Computed values

Task: estimate the BEEF-vdW result for HfGeO4 (space group Cmmm, no. 65).
Answer: formation energy from the elements -2.54 eV atom⁻¹

Q: What does DFT (LDA) give for Pt3PdIn2 (space group P4/mmm, no. 123)?
A: The formation energy from the elements is -0.28 eV atom⁻¹.

Task: estimate the DFT-r2SCAN result for Mn2FeCo (space group Amm2, no. 38) (under biaxial strain of +1% in the (001) plane).
Answer: volume 10.3 Å³ per atom

Q: What does DFT-PBEsol give for D022 NbAl3 (space group I4/mmm, no. 139) (under biaxial strain of -1% in the (110) plane)?
A: The volume is 15.4 Å³ per atom.

Task: estimate the DFT-PBEsol result for fergusonite LaNbO4 (space group C2/c, no. 15) (+2.25% [100]/[010] shear strain) (remark: doubtful).
Answer: direction-averaged hole mass m_h (harmonic mean) 1.913 m_e

Task: estimate the DFT-r2SCAN result for AgSbS2 (space group Pnma, no. 62) (under biaxial strain of +0.5% in the (010) plane).
Answer: average electron effective mass 0.36 m_e

Task: estimate the DFT-PBEsol result for PdAu (space group R-3m) (+3% biaxial strain in the (11-20) plane).
Answer: electronic DOS in a window of about ±0.2 eV centered on the Fermi energy 0.692 states/eV per atom, mean magnitude of the group velocity on the Fermi surface 4.990 10⁵ m/s, strain-induced change in total energy 22.99 meV per atom and average in-plane normal stress (+ tensile, − compressive) 7.660 GPa

Q: What does evGW0@r2SCAN give for AuBr3 (space group P21/c, no. 14)?
A: The calculated band gap is 2.05 eV.